{"formula": "amorphous indium gallium oxide with an atomic In:Ga ratio of 1:2", "case": "H atom (neighbours Ga at 1.56 Å (which has 3 O), Ga at 2.06 Å (4 O); nearest O at 2.38 and 2.54 Å) at an O vacancy with one H 3.7 Å away (charge 0; as H on metal; the missing O was bonded to 3 Ga; the metals nearest to the vacant site are Ga at 1.8 Å, Ga at 1.9 Å, In at 2.7 Å, Ga at 2.9 Å and Ga at 3.8 Å)", "xc": "LAK on r2SCAN geometries", "remark": "not checked against measurements; a learned potential made the glass; this form is never the stable one in HSE06", "¹H isotropic hyperfine coupling constant [MHz]": 8.8, "¹H hyperfine coupling tensor principal component (smallest in magnitude) [MHz]": 7.6, "second-strongest principal hyperfine coupling to the hydrogen-1 nucleus [MHz]": 8.4, "¹H hyperfine coupling tensor principal component (largest in magnitude) [MHz]": 10.5}